Simulation summary

Crystal	Space group	System	Functional	Remark	Result
Cu2BeGeTe4	No. 82	electrons in the conduction band	HSE06 + SOC	-	peak thermoelectric power factor per relaxation time at 300 K 5.1 ×10¹⁰ W/(m K² s); peak thermoelectric power factor per relaxation time at 600 K 16 ×10¹⁰ W/(m K² s); peak thermoelectric power factor per relaxation time at 900 K 28 ×10¹⁰ W/(m K² s)
Al3BC	No. 194	holes	HSE06 + SOC	-	peak thermoelectric power factor per relaxation time at 300 K 12 ×10¹⁰ W/(m K² s); peak thermoelectric power factor per relaxation time at 600 K 35 ×10¹⁰ W/(m K² s); peak thermoelectric power factor per relaxation time at 900 K 57 ×10¹⁰ W/(m K² s)
HgZn2Se3	Cc	electrons	r2SCAN + SOC	-	peak thermoelectric power factor per relaxation time at 300 K 1.1 ×10¹⁰ W/(m K² s); peak thermoelectric power factor per relaxation time at 600 K 3.0 ×10¹⁰ W/(m K² s); peak thermoelectric power factor per relaxation time at 900 K 5.5 ×10¹⁰ W/(m K² s)
CaSn2F6	P-1	electrons	HSE06 + SOC	-	peak thermoelectric power factor per relaxation time at 300 K 9.1 ×10¹⁰ W/(m K² s); peak thermoelectric power factor per relaxation time at 600 K 23 ×10¹⁰ W/(m K² s); peak thermoelectric power factor per relaxation time at 900 K 34 ×10¹⁰ W/(m K² s)
Rh2Se3	No. 60	holes	r2SCAN + SOC	The undoped crystal's own electrons and holes change the coefficient by 10 μV/K or more up to 10²⁰ per cm³ at 300 K, up to 10²⁰ at 600 K and up to 10²¹ at 900 K, and the second set's often at heavier doping and lower temperature too. Those values, of which some even have their sign reversed, hang on the overlap, and on giving electrons and holes the same relaxation time. r2SCAN can close a real gap. HSE06 gives these bands a gap of 0.20 eV	peak thermoelectric power factor per relaxation time at 300 K 6.1 ×10¹⁰ W/(m K² s); peak thermoelectric power factor per relaxation time at 600 K 18 ×10¹⁰ W/(m K² s); peak thermoelectric power factor per relaxation time at 900 K 24 ×10¹⁰ W/(m K² s)
MgSn2O3	Pnma	electrons	r2SCAN + SOC	-	peak thermoelectric power factor per relaxation time at 300 K 9.1 ×10¹⁰ W/(m K² s); peak thermoelectric power factor per relaxation time at 600 K 27 ×10¹⁰ W/(m K² s); peak thermoelectric power factor per relaxation time at 900 K 45 ×10¹⁰ W/(m K² s)
YSc2In3Se6	No. 12	electrons in the conduction band	r2SCAN + SOC	The undoped crystal's own electrons and holes change the coefficient by 10 μV/K or more up to 10¹⁹ per cm³ at 600 K and up to 10²⁰ at 900 K, and the second set's often at heavier doping and lower temperature too. Those values, of which some even have their sign reversed, hang on the gap, and on giving electrons and holes the same relaxation time. r2SCAN usually makes a gap too narrow	peak thermoelectric power factor per relaxation time at 300 K 24 ×10¹⁰ W/(m K² s); peak thermoelectric power factor per relaxation time at 600 K 44 ×10¹⁰ W/(m K² s); peak thermoelectric power factor per relaxation time at 900 K 57 ×10¹⁰ W/(m K² s)
BaAgInSe3	No. 11	electrons in the conduction band	r2SCAN + SOC	The undoped crystal's own electrons and holes change the coefficient by 10 μV/K or more up to 10¹⁸ per cm³ at 900 K, and the second set's often at heavier doping and lower temperature too. Those values hang on the gap, and on giving electrons and holes the same relaxation time. r2SCAN usually makes a gap too narrow. HSE06 gives these bands a gap of 1.30 eV	peak thermoelectric power factor per relaxation time at 300 K for a thermopower magnitude of 100 μV/K or more 1.7 ×10¹⁰ W/(m K² s); peak thermoelectric power factor per relaxation time at 600 K for a thermopower magnitude of 100 μV/K or more 14 ×10¹⁰ W/(m K² s)
SrTeSe2	No. 6	holes	HSE06 + SOC	-	peak thermoelectric power factor per relaxation time at 300 K 5.1 ×10¹⁰ W/(m K² s); peak thermoelectric power factor per relaxation time at 600 K 14 ×10¹⁰ W/(m K² s); peak thermoelectric power factor per relaxation time at 900 K 22 ×10¹⁰ W/(m K² s)
AgCuIn2Te4	I-4	holes	r2SCAN + SOC	The undoped crystal's own electrons and holes change the coefficient by 10 μV/K or more up to 10¹⁸ per cm³ at 600 K and up to 10¹⁹ at 900 K, and the second set's often at heavier doping and lower temperature too. Those values, of which some even have their sign reversed, hang on the gap, and on giving electrons and holes the same relaxation time. r2SCAN usually makes a gap too narrow. HSE06 gives these bands a gap of 0.75 eV	peak thermoelectric power factor per relaxation time at 300 K 5.1 ×10¹⁰ W/(m K² s); peak thermoelectric power factor per relaxation time at 600 K 16 ×10¹⁰ W/(m K² s); peak thermoelectric power factor per relaxation time at 900 K 32 ×10¹⁰ W/(m K² s)
Ba2YInSe5	No. 36	electrons in the conduction band	HSE06 + SOC	-	peak thermoelectric power factor per relaxation time at 300 K 2.3 ×10¹⁰ W/(m K² s); peak thermoelectric power factor per relaxation time at 600 K 7.3 ×10¹⁰ W/(m K² s); peak thermoelectric power factor per relaxation time at 900 K 14 ×10¹⁰ W/(m K² s)
2H-SnS2	-	holes	r2SCAN + SOC	-	peak thermoelectric power factor per relaxation time at 300 K 24 ×10¹⁰ W/(m K² s); peak thermoelectric power factor per relaxation time at 600 K 74 ×10¹⁰ W/(m K² s); peak thermoelectric power factor per relaxation time at 900 K 120 ×10¹⁰ W/(m K² s)
SrSiN2	No. 14	electrons in the conduction band	r2SCAN + SOC	-	peak thermoelectric power factor per relaxation time at 300 K 8.0 ×10¹⁰ W/(m K² s); peak thermoelectric power factor per relaxation time at 600 K 20 ×10¹⁰ W/(m K² s); peak thermoelectric power factor per relaxation time at 900 K 33 ×10¹⁰ W/(m K² s)
SnSiP3	Pnma	electrons	HSE06 + SOC	-	peak thermoelectric power factor per relaxation time at 600 K 0.0037 ×10¹⁰ W/(m K² s); peak thermoelectric power factor per relaxation time at 900 K 0.054 ×10¹⁰ W/(m K² s)
ordered LiTa0.5Nb0.5O3	No. 99	electrons in the conduction band	r2SCAN + SOC	-	peak thermoelectric power factor per relaxation time at 300 K 13 ×10¹⁰ W/(m K² s); peak thermoelectric power factor per relaxation time at 600 K 27 ×10¹⁰ W/(m K² s); peak thermoelectric power factor per relaxation time at 900 K 40 ×10¹⁰ W/(m K² s)
cubic antiperovskite Ca3PN	-	electrons in the conduction band	r2SCAN + SOC	-	peak thermoelectric power factor per relaxation time at 300 K 5.7 ×10¹⁰ W/(m K² s); peak thermoelectric power factor per relaxation time at 600 K 15 ×10¹⁰ W/(m K² s); peak thermoelectric power factor per relaxation time at 900 K 28 ×10¹⁰ W/(m K² s)
ordered Sr0.5Ca0.5CO3	No. 26	holes	HSE06 + SOC	-	peak thermoelectric power factor per relaxation time at 300 K 14 ×10¹⁰ W/(m K² s); peak thermoelectric power factor per relaxation time at 600 K 22 ×10¹⁰ W/(m K² s); peak thermoelectric power factor per relaxation time at 900 K 24 ×10¹⁰ W/(m K² s)
Li2NbO3	No. 12	holes	HSE06 + SOC	-	peak thermoelectric power factor per relaxation time at 300 K 8.7 ×10¹⁰ W/(m K² s); peak thermoelectric power factor per relaxation time at 600 K 22 ×10¹⁰ W/(m K² s); peak thermoelectric power factor per relaxation time at 900 K 31 ×10¹⁰ W/(m K² s)
SrZn2N2	P-3m1	holes	HSE06 + SOC	-	peak thermoelectric power factor per relaxation time at 300 K for a thermopower magnitude of 100 μV/K or more 10 ×10¹⁰ W/(m K² s)
Ba4In6O13	No. 45	holes	r2SCAN + SOC	The undoped crystal's own electrons and holes change the coefficient by 10 μV/K or more up to 10¹⁸ per cm³ at 900 K, and the second set's often at heavier doping and lower temperature too. Those values hang on the gap, and on giving electrons and holes the same relaxation time. r2SCAN usually makes a gap too narrow. HSE06 gives these bands a gap of 1.65 eV	peak thermoelectric power factor per relaxation time at 300 K 5.6 ×10¹⁰ W/(m K² s); peak thermoelectric power factor per relaxation time at 600 K 11 ×10¹⁰ W/(m K² s); peak thermoelectric power factor per relaxation time at 900 K 15 ×10¹⁰ W/(m K² s)
Cs2CO3	Pnma	electrons	HSE06 + SOC	-	peak thermoelectric power factor per relaxation time at 300 K 3.1 ×10¹⁰ W/(m K² s); peak thermoelectric power factor per relaxation time at 600 K 8.7 ×10¹⁰ W/(m K² s); peak thermoelectric power factor per relaxation time at 900 K 15 ×10¹⁰ W/(m K² s)
Tm(OH)2Cl	No. 11	electrons in the conduction band	HSE06	-	peak thermoelectric power factor per relaxation time at 300 K 4.2 ×10¹⁰ W/(m K² s); peak thermoelectric power factor per relaxation time at 600 K 12 ×10¹⁰ W/(m K² s); peak thermoelectric power factor per relaxation time at 900 K 22 ×10¹⁰ W/(m K² s)
Mg2GaSbN4	No. 31	electrons in the conduction band	HSE06 + SOC	-	peak thermoelectric power factor per relaxation time at 300 K 1.9 ×10¹⁰ W/(m K² s); peak thermoelectric power factor per relaxation time at 600 K 5.2 ×10¹⁰ W/(m K² s); peak thermoelectric power factor per relaxation time at 900 K 9.3 ×10¹⁰ W/(m K² s)
epsilon-Bi2O3	-	electrons in the conduction band	HSE06 + SOC	-	peak thermoelectric power factor per relaxation time at 300 K for a thermopower magnitude of 100 μV/K or more 3.6 ×10¹⁰ W/(m K² s)
CsAuTe	No. 51	holes	HSE06 + SOC	-	peak thermoelectric power factor per relaxation time at 300 K 4.5 ×10¹⁰ W/(m K² s); peak thermoelectric power factor per relaxation time at 600 K 11 ×10¹⁰ W/(m K² s); peak thermoelectric power factor per relaxation time at 900 K 17 ×10¹⁰ W/(m K² s)
CaCO3	No. 150	holes	HSE06 + SOC	-	peak thermoelectric power factor per relaxation time at 300 K 22 ×10¹⁰ W/(m K² s); peak thermoelectric power factor per relaxation time at 600 K 33 ×10¹⁰ W/(m K² s); peak thermoelectric power factor per relaxation time at 900 K 33 ×10¹⁰ W/(m K² s)
Cu2InAlS4	I-42m	holes	HSE06 + SOC	-	peak thermoelectric power factor per relaxation time at 300 K for a thermopower magnitude of 100 μV/K or more 15 ×10¹⁰ W/(m K² s)
SrCd2As2	No. 164	holes	r2SCAN + SOC	The undoped crystal's own electrons and holes change the coefficient by 10 μV/K or more up to 10¹⁸ per cm³ at 900 K, and the second set's often at heavier doping and lower temperature too. Those values hang on the gap, and on giving electrons and holes the same relaxation time. r2SCAN usually makes a gap too narrow. HSE06 gives these bands a gap of 0.84 eV	peak thermoelectric power factor per relaxation time at 300 K for a thermopower magnitude of 100 μV/K or more 5.0 ×10¹⁰ W/(m K² s); peak thermoelectric power factor per relaxation time at 600 K for a thermopower magnitude of 100 μV/K or more 18 ×10¹⁰ W/(m K² s); peak thermoelectric power factor per relaxation time at 900 K for a thermopower magnitude of 100 μV/K or more 40 ×10¹⁰ W/(m K² s)
CaP3	No. 2	holes	r2SCAN + SOC	The undoped crystal's own electrons and holes change the coefficient by 10 μV/K or more up to 10¹⁹ per cm³ at 300 K, up to 10²⁰ at 600 K and up to 10²⁰ at 900 K, and the second set's often at heavier doping and lower temperature too. Those values, of which some even have their sign reversed, hang on the gap, and on giving electrons and holes the same relaxation time. r2SCAN usually makes a gap too narrow. HSE06 gives these bands a gap of 0.33 eV	peak thermoelectric power factor per relaxation time at 300 K for a thermopower magnitude of 100 μV/K or more 5.3 ×10¹⁰ W/(m K² s)
Sr4Al6MoO16	No. 119	holes	r2SCAN + SOC	-	peak thermoelectric power factor per relaxation time at 300 K 5.1 ×10¹⁰ W/(m K² s); peak thermoelectric power factor per relaxation time at 600 K 10 ×10¹⁰ W/(m K² s); peak thermoelectric power factor per relaxation time at 900 K 13 ×10¹⁰ W/(m K² s)
YAg3Te3	No. 148	holes	r2SCAN + SOC	-	peak thermoelectric power factor per relaxation time at 300 K 6.4 ×10¹⁰ W/(m K² s); peak thermoelectric power factor per relaxation time at 600 K 19 ×10¹⁰ W/(m K² s); peak thermoelectric power factor per relaxation time at 900 K 32 ×10¹⁰ W/(m K² s)
Li2Sr6Cr2ON8	No. 2	electrons in the conduction band	HSE06 + SOC	-	peak thermoelectric power factor per relaxation time at 300 K 7.7 ×10¹⁰ W/(m K² s); peak thermoelectric power factor per relaxation time at 600 K 18 ×10¹⁰ W/(m K² s); peak thermoelectric power factor per relaxation time at 900 K 24 ×10¹⁰ W/(m K² s)